First-principles data

Calculations on SrCaPtCuAl4 (C2) (C2 order) with r2SCAN+SOC yield a density of states within about 0.4 eV of the Fermi level of 0.395 states/eV per atom.